Calculated properties

revTPSS run on SnSb3 (I4/mmm, tetragonal) (remark: doubtful) finished: ⟨vF⟩ = 9.059 10⁵ m/s